Calculated properties

crystal & symmetry & theory & result \\
\hline
Ni2CuGa4 & I4/mmm & PBEsol & elastic constant C33 172.7 GPa; elastic constant C44 71.69 GPa; Poisson's ratio (Hill average) 0.348; longitudinal speed of sound in a polycrystal 4.913 km/s; transverse speed of sound in a polycrystal 2.375 km/s; elastic Debye temperature 333.9 K \\
MgS & F-43m & r²SCAN & transverse speed of sound in a polycrystal 3.228 km/s; elastic Debye temperature 381.8 K \\